[r2SCAN] hexagonal Ga2AuAgO4 (space group P-6m2): modulus of rigidity (G) = 52.6 GPa, Young modulus = 143 GPa, Poisson's ratio (μ) = 0.36, density = 8.79 g/cm³, bulk modulus (K) = 165 GPa, universal anisotropy = 4.9
[r2SCAN] monoclinic Cu2YO4 (space group C2/c): modulus of rigidity (G) = 71.3 GPa, Young modulus = 188 GPa, Poisson's ratio (μ) = 0.32, density = 6.12 g/cm³, bulk modulus (K) = 171 GPa, universal anisotropy = 0.91
[r2SCAN] tetragonal Rh5ZrSc4 (space group P4/mmm): modulus of rigidity (G) = 41.9 GPa, Young modulus = 115 GPa, Poisson's ratio (μ) = 0.37, density = 7.76 g/cm³, bulk modulus (K) = 146 GPa, universal anisotropy = 0.88
[r2SCAN] orthorhombic AgN3O4 (space group Pbca): modulus of rigidity (G) = 7.0 GPa, Young modulus = 19.0 GPa, Poisson's ratio (μ) = 0.36, density = 3.61 g/cm³, bulk modulus (K) = 16.7 GPa, universal anisotropy = 1.8